{"formula": "MoSSe", "sg": "#164", "xc": "PBE+D3(BJ)", "E − E(P3m1 ordering) [meV/atom]": 1.418}
{"formula": "ordered InSe₀.₇₅S₀.₂₅", "sg": "#164", "case": "ordered P3̄m1 structure with 0% unlike-atom pairs", "xc": "PBEsol+D3", "remark": "doubtful: it includes the strain energy of another functional's geometry", "E − E(P3m1 ordering) [meV/atom]": -0.344}